Simulation summary

A nanosheet of GaS was studied in r2SCAN+D4, where its calculated band gap equals 3.02 eV.
Rb2FCl (P4/mmm, no. 123) was studied in PBEsol, where its energy of formation equals -2.24 eV/atom.